Crystal & Symmetry & System & Method & Density of states within about 0.2 eV of the Fermi level [states/eV per atom] & Spin polarisation near the Fermi level [%] & Largest spin moment on one atom [μB] \\
\hline
(100) tetragonal Co$_2$CuRu surface & I$\bar{4}$m2 & 3.5 Å thick & DFT (PBEsol) & 1.375 & -14.52 & 1.769 \\